Computed values

- Ir2K3O6 (R-3), neutral Ir vacancy (site 1 of 3), 44-atom cell, from the pure elements: r2SCAN meta-GGA (remark: doubtful: the cells may be in different spin or electronic states, so their differences needn't come from the stated change) formation energy E_f 1.79 eV
- CuPdHf (P4/nmm), neutral Pd-on-Hf antisite, 24-atom cell, from the pure elements: HSE06 hybrid DFT (remark: doubtful: it includes the strain energy of another functional's geometry) formation energy E_f 1.79 eV
- VMnP2O8F2 (P-1), neutral Mn-on-P antisite, 28-atom cell, from the pure elements: r2SCAN meta-GGA (remark: doubtful) formation energy E_f 3.47 eV
- Pt3In4 (R-3m), neutral In-on-Pt antisite (next to 6 In and 2 Pt), 28-atom cell, In-rich: rVV10 (remark: doubtful: it includes the strain energy of another functional's geometry) formation energy E_f 0.40 eV
- CuAgYCa (F-43m), neutral Ag-on-Ca antisite, 32-atom cell, from the pure elements: DFT-LDA (remark: doubtful: it includes the strain energy of another functional's geometry) formation energy E_f 1.20 eV
- Ga9Zr2Y (P4/mmm), neutral Zr vacancy, 24-atom cell, from the pure elements: HSE06 hybrid DFT (remark: doubtful: it includes the strain energy of another functional's geometry) formation energy E_f 2.16 eV
- VS2N3Cl2 (P-1), neutral N vacancy (next to 2 S), 32-atom cell, from the pure elements: r2SCAN meta-GGA (remark: doubtful: it includes the strain energy of another functional's geometry) formation energy E_f -0.41 eV
- GaAlAsSb (R3m), neutral Sb interstitial, 32-atom cell, from the pure elements: DFT (PBEsol) (remark: doubtful) formation energy E_f 2.58 eV
- AuCuBa2O4 (P4/mmm), neutral native Cu interstitial, 32-atom cell, from the pure elements: SevenNet-l3i5 (machine-learned potential) formation energy E_f -0.09 eV
- NiV3O8 (C2), neutral O vacancy (site 1 of 4), 24-atom cell, from the pure elements: r2SCAN meta-GGA (remark: doubtful: it includes the strain energy of another functional's geometry) formation energy E_f 5.00 eV
- In4Ag3Ba (P4/mmm), neutral In vacancy, 32-atom cell, from the pure elements: MACE-MPA-0 (machine-learned potential) formation energy E_f 0.96 eV
- In6N5As (Cm), neutral In vacancy (site 1 of 4), 36-atom cell, from the pure elements: MS0 (remark: doubtful: it includes the strain energy of another functional's geometry) formation energy E_f 2.18 eV
- Nb5C2 (P-1), neutral Nb vacancy (site 1 of 3), 28-atom cell, C-rich: HSE06 hybrid DFT (remark: doubtful: it includes the strain energy of another functional's geometry) formation energy E_f 3.86 eV
- Zn7Pd2Zr3 (C2/m), neutral Zr vacancy (15-fold site), 36-atom cell, from the pure elements: PET-OMat-S (machine-learned potential) formation energy E_f 1.57 eV
- Ir9Hf2Sc (P4/mmm), neutral Hf vacancy, 24-atom cell, from the pure elements: r2SCAN meta-GGA formation energy E_f 6.13 eV
- Al8Rh2Ti (Immm), neutral Al vacancy (next to 8 Al, 2 Rh and 2 Ti), 33-atom cell, from the pure elements: r2SCAN meta-GGA formation energy E_f 1.80 eV